hybrid DFT (HSE06) run on bixbyite Y2O3, complex formed by Al at the Y position and N at the O position, charge +2, spin 1/2, on the Y site with 6 O at a mean 2.28 Å, about C1 symmetry, nucleus: Y with 6 O at 2.19 to 2.54 Å, 3.47 Å from the atom with the most spin (remark: the isotropic part lacks core polarization) finished: isotropic ⁸⁹Y hyperfine coupling a = -4.53 MHz, axial ⁸⁹Y hyperfine coupling b (A∥ = a + 2b) = -0.73 MHz
r2SCAN on HSE06 geometries run on tetragonal ZrSiO4 [I4_1/amd], complex formed by Y at the Zr position and Y at the Zr position, charge -1, spin 1/2, about Cs symmetry, nucleus: Y with 8 O at 2.22 to 2.47 Å, part of the defect, 2.47 Å from the atom with the most spin (remark: the isotropic part lacks core polarization) finished: isotropic ⁸⁹Y hyperfine coupling a = 2.76 MHz, axial ⁸⁹Y hyperfine coupling b (A∥ = a + 2b) = 0.14 MHz
r2SCAN on HSE06 geometries run on HfZrO4 [Pc], Al on Zr's site next to Y on Hf's site, polar orthorhombic phase, Hf and Zr in alternate (001) planes, charge -1, spin 1/2, about C1 symmetry, nucleus: Y with 7 O at 2.14 to 2.43 Å, part of the defect, 2.43 Å from the atom with the most spin (remark: this charge is never the stable one; the isotropic part lacks core polarization) finished: isotropic ⁸⁹Y hyperfine coupling a = 0.97 MHz, axial ⁸⁹Y hyperfine coupling b (A∥ = a + 2b) = -0.51 MHz